## Re [P63/mmc], F trapped at a vacancy, F next to 3 Re
PBEsol on rescaled r²SCAN geometries results
remark: not checked against measurements
Eb of interstitial F to the vacancy (no ZPE, Eb > 0 for attraction): 3.76 eV
F–vacancy binding energy (relative to interstitial F, positive for attraction, with r2SCAN ZPE correction): 3.80 eV

## Au [Fm-3m], F trapped at a vacancy, F next to 12 Au
r²SCAN+rVV10 on rescaled r²SCAN geometries results
remark: not checked against measurements; it has a very soft mode at the vacancy, so its vibrations are rough
F–vacancy binding energy (relative to interstitial F, positive for attraction, with r2SCAN ZPE correction): 1.60 eV